- In2AlB3N6 in P31m, #157: PBEsol cell volume per atom 9.6 Å3/atom
- half-Heusler ZnNiSb: PBEsol cell volume per atom 16.7 Å3/atom